First-principles data

formula & system & functional & remark & result \\
\hline
NH$_{3}$-induced splitting of MoO$_{2}$(OH)-OMoO$_{2}$OH (MoO$_{3}$ model cluster) at its Mo–O bond under aqueous conditions & with 3 extra explicit water molecules and 1 M etchant, route where the new group first attaches to the metal & ωB97M-V/SMD//B3LYP-D4 & this method missed its lab check; includes the metal's uptake of water; the metal may hold too few waters; forms with a further bridge, which can be much lower, were left out & electronic energy of the reactant complex relative to the isolated reactants -137.8 kJ mol⁻¹; electronic energy of the first saddle point (Mo–N bond making with H transfer) relative to the separated-reactant asymptote -57.0 kJ mol⁻¹; electronic energy, with respect to the isolated reactants, of the intermediate with the bond unbroken and a new group other than H2O bound to the metal centre -103.0 kJ mol⁻¹; electronic energy of the product complex relative to the isolated reactants -82.1 kJ mol⁻¹ \\
hydrolysis of the Si–N bond in the silicon nitride cluster model Si(OH)$_{3}$-NH$_{2}$ by water in aqueous solution & no further explicit waters, etchant at 1 mol/L, associative path & ωB97M-V/SMD//B3LYP-D4 & this method missed its lab check & electronic energy of the reactant complex relative to the isolated reactants -17.8 kJ mol⁻¹; electronic energy of the first saddle point (Si–O bond making with H transfer) relative to the separated-reactant asymptote 59.2 kJ mol⁻¹; E$_{el}$(adduct intermediate) − E$_{el}$(separated reactants) -62.6 kJ mol⁻¹; electronic energy change from the isolated reactants to transition state 2 (Si-N bond dissociation) -36.9 kJ mol⁻¹; electronic energy of the product complex relative to the isolated reactants -69.0 kJ mol⁻¹ \\
aqueous oxidation of the Si-C bond of Si(OH)3-CH2SiH3 (a cluster model of SiC or SiCO) by HO2⁻ & with 3 extra water molecules treated explicitly, 1 mol L⁻¹ etchant, oxidation via a multistep mechanism & ωB97M-V/SMD//B3LYP-D4 & this method missed its lab check & electronic energy of the reactant complex relative to the isolated reactants -74.5 kJ mol⁻¹; relative electronic energy of TS1 (Si–O bond forming, separated reactants = 0) -38.7 kJ mol⁻¹; E$_{el}$(adduct intermediate) − E$_{el}$(separated reactants) -55.7 kJ mol⁻¹; electronic energy of the product complex relative to the isolated reactants -388.1 kJ mol⁻¹ \\
H$_{2}$PO$_{4}$⁻-mediated hydrolysis of the Si–O linkage in the SiO$_{2}$ model compound Si(OH)$_{2}$F-OSi(OH)$_{3}$ under aqueous conditions & associative pathway, 3 additional explicit waters, etchant concentration 1 mol/L & ωB97M-V/SMD//B3LYP-D4 & this method missed its lab check & electronic energy of the reactant complex relative to the isolated reactants -89.5 kJ mol⁻¹; relative electronic energy of TS1 (Si–O bond forming, separated reactants = 0) -56.3 kJ mol⁻¹; electronic energy of adduct IM1 with respect to the separated reactants -66.8 kJ mol⁻¹; electronic energy of the second transition state (2 hydrogen transfers) with respect to the isolated reactants -47.5 kJ mol⁻¹; electronic energy change on forming the second intermediate (an adduct) from the isolated reactants -56.5 kJ mol⁻¹; third-step (H transfer) transition-state electronic energy relative to the reactants at infinite separation -33.1 kJ mol⁻¹ \\
aqueous cleavage of the Si-Cl bond of Si(OSiH3)2(OH)-Cl (a cluster model of SiO2 with leftover Cl) by F⁻ & associative pathway, 3 additional explicit waters, etchant concentration 1 mol/L & ωB97M-V/SMD//B3LYP-D4 & this method missed its lab check & electronic energy of the reactant complex relative to the isolated reactants -54.8 kJ mol⁻¹; relative electronic energy of TS1 (Si–F bond forming, separated reactants = 0) -56.6 kJ mol⁻¹; E$_{el}$(adduct intermediate) − E$_{el}$(separated reactants) -86.0 kJ mol⁻¹; electronic energy change from the isolated reactants to transition state 2 (Si-Cl bond dissociation) -83.6 kJ mol⁻¹; electronic energy of the product complex relative to the isolated reactants -132.6 kJ mol⁻¹ \\
Si–O scission in Si(OH)$_{3}$-OH by HF(aq) & 1 further explicit water, etchant at 1 mol/L, associative path & ωB97M-V/SMD//B3LYP-D4 & this method missed its lab check & electronic energy of the reactant complex relative to the isolated reactants -23.7 kJ mol⁻¹; electronic energy change from the isolated reactants to the first TS (silicon–fluorine bond formation and 2 hydrogen transfers) 22.4 kJ mol⁻¹; E$_{el}$(adduct intermediate) − E$_{el}$(separated reactants) -37.1 kJ mol⁻¹; electronic energy change from the isolated reactants to transition state 2 (Si-O bond dissociation) -32.2 kJ mol⁻¹; electronic energy of the product complex relative to the isolated reactants -56.0 kJ mol⁻¹ \\
the aqueous cleavage of the Si-O bond of Si(OCH3)2(CH2OC(O)(C(CH3)(=CH2)))-OCH3 by acid hydrolysis with H3O⁺ & 3 further explicit waters, etchant at 1 mol/L, associative path & ωB97M-V/SMD//B3LYP-D4 & this method missed its lab check; probably too high, as the hydronium must stay beside the bond & electronic energy of the reactant complex relative to the isolated reactants -58.4 kJ mol⁻¹; electronic energy of the first saddle point (Si–O bond making with H transfer) relative to the separated-reactant asymptote -2.5 kJ mol⁻¹; electronic energy of adduct IM1 with respect to the separated reactants -26.6 kJ mol⁻¹; electronic energy change on forming the second intermediate (an adduct) from the isolated reactants -28.0 kJ mol⁻¹; electronic energy of the second transition state (Si–O bond breaking with hydrogen transfer) with respect to the isolated reactants -13.7 kJ mol⁻¹; electronic energy of the product complex relative to the isolated reactants -58.7 kJ mol⁻¹ \\
aqueous cleavage of the Si-O bond of C8H24O4Si4 (SMILES C[Si]1(C)O[Si](C)(C)O[Si:1](C)(C)[O:2][Si](C)(C)O1, between its mapped atoms) by acid hydrolysis with H3O⁺ & associative pathway, 3 additional explicit waters, etchant concentration 1 mol/L & ωB97M-V/SMD//B3LYP-D4 & this method missed its lab check; probably too high, as the hydronium must stay beside the bond & electronic energy of the reactant complex relative to the isolated reactants -55.8 kJ mol⁻¹; E$_{el}$(adduct intermediate) − E$_{el}$(separated reactants) 12.2 kJ mol⁻¹; electronic energy of the second transition state (Si–O bond breaking with hydrogen transfer) with respect to the isolated reactants 16.9 kJ mol⁻¹; electronic energy of the product complex relative to the isolated reactants -30.3 kJ mol⁻¹ \\
Ga-O bond-breaking step in the aqueous H$_{3}$PO$_{4}$ etching of In, Ga, Zn or Sn oxide (e.g. IGZO or ITO, modeled by the Ga(OH)$_{2}$(H$_{2}$O)-OSn(OH)$_{3}$ cluster) & with 3 extra explicit water molecules and 1 M etchant, route where the new group first attaches to the metal & ωB97M-V/SMD//B3LYP-D4 & this method missed its lab check; includes the metal's uptake of water; the metal may hold too few waters; forms with a further bridge, which can be much lower, were left out & electronic energy of the reactant complex relative to the isolated reactants -156.2 kJ mol⁻¹; electronic energy of the first saddle point (Ga–O bond making with H transfer) relative to the separated-reactant asymptote -154.9 kJ mol⁻¹; electronic energy, with respect to the isolated reactants, of the intermediate with the bond unbroken and a new group other than H2O bound to the metal centre -191.4 kJ mol⁻¹; electronic energy of the product complex relative to the isolated reactants -147.8 kJ mol⁻¹ \\
reaction of the HF$_{2}$⁻ anion with GeH(OH)$_{2}$–SiH$_{3}$ (model compound for SiGe) that cleaves the Ge–Si linkage in water & explicit solvation by 3 extra waters, 1 molar etchant, direct channel, not via an adduct & ωB97M-V/SMD//B3LYP-D4 & this method missed its lab check & electronic energy of the reactant complex relative to the isolated reactants -47.9 kJ mol⁻¹; electronic energy of the first transition state relative to the separated reactants (Ge-F forms, Ge-Si breaks and 2 H transfers) 81.6 kJ/mol; E$_{el}$(INT, bond broken, new group on the center) − E$_{el}$(separated reactants) 74.6 kJ mol⁻¹; electronic energy of the second transition state (3 hydrogen transfers) with respect to the isolated reactants 85.9 kJ mol⁻¹; electronic energy of the product complex relative to the isolated reactants -94.8 kJ mol⁻¹ \\
aqueous cleavage of the Si-Ge bond of Si(OSiH3)3-GeH3 (a cluster model of SiGe under its native oxide) by HF & associative pathway, 3 additional explicit waters, etchant concentration 1 mol/L & ωB97M-V/SMD//B3LYP-D4 & this method missed its lab check & electronic energy of the reactant complex relative to the isolated reactants -26.6 kJ mol⁻¹; electronic energy of the first saddle point (Si–F bond making with H transfer) relative to the separated-reactant asymptote -10.5 kJ mol⁻¹; electronic energy of adduct IM1 with respect to the separated reactants -16.3 kJ mol⁻¹; electronic energy change from the isolated reactants to transition state 2 (Si-Ge bond dissociation) 13.1 kJ mol⁻¹; third-step (H transfer) transition-state electronic energy relative to the reactants at infinite separation -15.8 kJ mol⁻¹; electronic energy of the product complex relative to the isolated reactants -136.4 kJ mol⁻¹ \\
cleavage of the Si–Si bond in the Si cluster model Si(OH)$_{3}$-SiH$_{3}$ by NH$_{3}$ in water & associative pathway, 3 additional explicit waters, etchant concentration 1 mol/L & ωB97M-V/SMD//B3LYP-D4 & this method missed its lab check & electronic energy of the reactant complex relative to the isolated reactants -49.4 kJ mol⁻¹; relative electronic energy of TS1 (Si–N bond forming, separated reactants = 0) -21.6 kJ mol⁻¹; electronic energy of adduct IM1 with respect to the separated reactants -27.8 kJ mol⁻¹; ΔE$_{el}$(TS2, Si–Si cleavage) vs. separated reactants 29.7 kJ mol⁻¹; electronic energy of the bond-cleaved second intermediate (new substituent at the center) measured from the reactants at infinite separation 18.2 kJ mol⁻¹; third-step (H transfer) transition-state electronic energy relative to the reactants at infinite separation 29.3 kJ mol⁻¹ \\